DFT results

Calculations on GaSnSbSe5 in C2/m with r²SCAN+rVV10 yield a net magnetization of 0.00 μ_B/atom. With r²SCAN+rVV10, we obtain for Nb2SeS2 in #1 a net magnetization of 0.20 μ_B/atom. Calculations on HfO2 in #162 with r²SCAN+U yield a net magnetization of 0.00 μ_B/atom. With r2SCAN meta-GGA, we obtain for MoSc2N in #25 a net magnetization of 0.00 μ_B/atom.